| compound | case | method | remark | result |
|---|---|---|---|---|
| dried a-SiO2 substrate with strained Si exposed at the surface and free OH at 1.4 groups/nm² | reaction GeH4 → GeH3* + H* (with the H going to the surface's O, opening one of the surface's Si-O bonds), slab cell with a surface area of 1.45 nm² | optB88-vdW//r2SCAN+rVV10 | r2SCAN+rVV10 missed its lab check on barriers; one patch of a glass that a learned potential made; the slab has a lower form | E_a from the adsorbed state 1.33 eV; apparent activation energy relative to the separated reactants 0.91 eV |
| 2×1-reconstructed Si(001), otherwise H-terminated | reaction SiH2CH3* → SiH* + CH4(g) (elimination from an adsorbed fragment; the group's CH3 leaves with one of its own H atoms) at the two atoms of one dimer (Si-SiH2CH3 and Si-H), lateral cell area of 2.36 nm² | RPBE//r2SCAN+rVV10 | not checked against measurements | activation energy 2.67 eV; activation energy of the reverse reaction starting from the adsorbed products 1.07 eV |